First-principles data

the first transition state in the aqueous cleavage of the Ge-Ge bond of Ge(GeH3)(OH)2-GeH3 (a cluster model of germanium) by F⁻, 6 further explicit waters, etchant at 1 mol/L, associative path; at this point: Ge-F forms | ωB97M-V/SMD//B3LYP-D4 | Ge–Ge(leaving group) Wiberg bond index 0.93 | charge of the central Ge in Knizia's intrinsic atomic orbital scheme 0.94 e | IAO-derived partial atomic charge on the Ge being displaced 0.25 e | bond order (Wiberg) of the nascent Ge–F bond 0.13
cubic Y$_2$O$_3$, silicon-aluminum pair (Si$_{Y}$–Al$_{Y}$), charge 0, spin 1/2, on the Y site with 6 O at a mean 2.28 Å and the Y site with 6 O at a mean 2.28 Å, about C1 symmetry, nucleus: O with 1 Si at 1.66 Å and 3 Y at 2.47 to 2.79 Å, 2.72 Å from the atom with the most spin | r²SCAN on HSE06 geometries (remark: this charge is never the stable one; in a test radical the isotropic part was over 25% off the all-electron value) | isotropic hyperfine interaction with the oxygen-17 nucleus -36.4 MHz | axial component of the ¹⁷O hyperfine tensor, (A∥ − A$_{iso}$)/2 -2.13 MHz